First-principles data

Calculations on Al₂B₄AsP₃Sb₂ (Cm, No. 8) with DFT-HSE06 yield a formation energy from the elements of -0.07 eV/atom.